Within PBEsol on r²SCAN geometries, antimony diffusion by exchange with a vacancy in W₂C (ditungsten carbide) (space group P3̄1m, trigonal) (substituting for W, as a complex with a vacant W site) (remark: not checked against measurements; activation energies built on it missed their lab check) is found to have an activation energy for migration within the (001) plane of 3.86 eV, an E_m (3D), upper bound of 4.00 eV and an energy of the highest solute–vacancy exchange transition state above the lowest-energy solute–vacancy pair of 3.86 eV.
Within rev-vdW-DF2, the reaction (CH3)3CNH2* → CH3C(CH2)(CH3)NH2* + H* on Mo(110) precovered with 2.3 (Cp) per nm² (1.75 nm² cell) is found to have a transition-state C–H bond length for the bond being broken of 1.52 Å, a ν_imag of the transition state (magnitude, slab frozen) of 1090 1/cm, a net adsorbate charge at the transition state from Bader analysis of -0.36 e and a ΔE_ZPE‡ for the forward reaction of -0.17 eV.
Within HSE06 + one-dimensional multiphonon theory, oxygen-site carbon in B4 zinc oxide (overall spin moment 2 μB when the defect charge is 0, 1 μB when it is -1) (remark: from an extrapolated curve; other routes probably dominate; such values missed their lab check badly, and real capture can be far faster) is found to have a direct multiphonon hole capture cross-section at 300 K, charge state -1 of 8e-22 cm², a direct multiphonon hole capture cross-section at 150 K, charge state -1 of 3.4e-23 cm², a direct multiphonon hole capture cross-section at 450 K, charge state -1 of 1.5e-20 cm², a direct multiphonon rate coefficient for hole capture at T = 300 K into the defect with initial charge q = -1 of 7.1e-15 cm³/s and a thermal activation energy of σ_p near 300 K, hole capture by the defect in charge state -1 of 0.17 eV.
A Cl atom (in C6H18Cl2GeSbSi2; bonded to Ge; accepting an H bond from O; one of 2 alike) of the adsorbed product of the step O-GeCl3* + Sb(SiMe3)3 → O-GeCl2(Sb(SiMe3)2)* + SiMe3Cl (earlier: GeCl4 binds at O-H and loses Cl as HCl) on SiO₂(101) (α-cristobalite, single SiOH: 4.9 nm⁻²) (surface coverage 0.61 nm⁻²) was studied in r²SCAN ΔSCF on r²SCAN+rVV10 geometries (remark: its lab check passed, but had no case like this; the product may have lower forms; less sure, as electrons probably drifted into a level that the hole pulls down), where its E_B(Cl 2p3/2) (adsorbate-free surface E_vac = 0, calibrated to one experimental line) equals 205.16 eV.
A Ga atom (bonded to 4 O; 3.93 Å from the defect) at interstitial H (charge +1; as a hydroxyl; nearest metals Ga at 2.4 Å, Ga at 2.4 Å, Zn at 2.4 Å, Ga at 2.8 Å and Zn at 3.1 Å) in non-crystalline In–Ga–Zn oxide with [In]:[Ga]:[Zn] = 1:4:1 was studied in HSE06 on r²SCAN geometries (remark: such values missed their lab check; a learned potential made the glass), where its ⁷¹Ga quadrupole coupling constant (C_Q) equals 16.3 MHz.
gaseous Nb(O)H3 (name: trihydridooxoniobium) was studied in binary-encounter-Bethe (BEB) theory on G0W0 levels//ωB97X-D3(BJ) (remark: not checked against measurements), where its Maxwell-averaged electron ionisation rate coefficient ⟨σv⟩ at T_e = 2 eV equals 1.4e-16 m³/s, its Maxwell-averaged electron ionisation rate coefficient ⟨σv⟩ at T_e = 3 eV equals 1.4e-15 m³/s, its Maxwell-averaged electron ionisation rate coefficient ⟨σv⟩ at T_e = 5 eV equals 1e-14 m³/s and its Maxwell-averaged electron ionisation rate coefficient ⟨σv⟩ at T_e = 10 eV equals 5.5e-14 m³/s.
Within HSE06 ΔSCF, an O atom (bonded to 2 Si at 1.61 to 1.65 Å with an angle of 153°; 3.5 Å from the defect's centre; 0.4 Å into the amorphous SiO2 from the interface) at a Si dangling bond (backed by three Si) (charge 0; spin moment 1 μB; 0.8 Å into the Si from the interface) in a stack of SiO₂/Si(001) stack (remark: atoms' shifts narrowly missed their lab check; one small model of the interface; the mean of any spin-split line) is found to have a XPS binding-energy shift of O 1s from the same atom's defect-free value of 0.00 eV.
Pd on Ge's site in rutile GeO2 (space group P42/mnm) (net spin 0 μB at charge 0 and 1 μB at charge -1) was studied in DD-r²SCAN (remark: such values missed their lab check), where its lattice relaxation energy in charge state 0, starting from the relaxed structure of charge state -1 equals 1.10 eV, its Huang–Rhys factor on the q = 0 potential energy surface, starting from the q = -1 structure equals 15, its effective mode energy in charge state 0, one-dimensional 0/-1 configuration coordinate equals 67 meV, its lattice relaxation energy in charge state -1, starting from the relaxed structure of charge state 0 equals 1.17 eV, its Huang–Rhys factor on the q = -1 potential energy surface, starting from the q = 0 structure equals 16 and its effective mode energy in charge state -1, one-dimensional 0/-1 configuration coordinate equals 68 meV.